Simulation summary

NiIn7V8O32 (space group C2/m)
functional: DFT-r2SCAN
volume: 13.3 Å³/atom

ZrSi2O6 (space group C2/c, #15)
functional: DFT-HSE06
calculated least direct gap: 6.96 eV
calculated band gap with spin-orbit coupling: 6.87 eV
density: 3.49 g/cm³
energy above competing phases: 48 meV/atom